DFT results

The (110) surface of Cs9GaO4 in I4/mcm (ending in half a plane of Cs over Cs) was studied in r2SCAN+rVV10, where its mean in-plane tensile surface stress equals 0.1 N/m.
Within DFT-r2SCAN, a (100) slab of cubic silver phosphate (top layer half a layer of Ag, then 2 O) is found to have a mean in-plane tensile surface stress of 1.8 N/m.
A (101) slab of SnPt4Ni3 in I4/mmm, #139 (top layer half a layer of Sn, then Pt) was studied in DFT-r2SCAN, where its mean in-plane tensile surface stress equals 2.4 N/m.
A (101) slab of CoFe6Si in P4/mmm, #123 (top layer half a layer of Fe, then 2 Fe and CoSi) was studied in DFT-r2SCAN, where its mean in-plane tensile surface stress equals 1.5 N/m.